DFT results

migration of niobium in the plane of the coincidence interface between Rh(111) and the Ti-terminated (111) face of TiN, matched at 16:13 surface cells, rotated by 13.9°, TiN strained by -0.4% and -0.4%; RPBE (remark: the same calculation in r2SCAN missed its lab check; an idealized interface; metastable, as the host can rebuild around the defect); energy of the Nb–vacancy pair on the Rh lattice sites above the Nb ground-state configuration there: 1.18 eV